r²SCAN+rVV10 predicts that a restructured amorphous Si3N4 surface bearing NH2 and NH following uptake of 5.2 HCl per nm² (lateral cell area of 1.16 nm²) (remark: a rebuilt layer, which a real surface needn't reach; from a provisional projection; one patch of a glass that a learned potential made) has a H-N ICOHP (avg.), added H attached to 1 N of -8.48 eV and a ⟨ICOBI⟩(H–N), added H, CN_N = 1 of 0.80.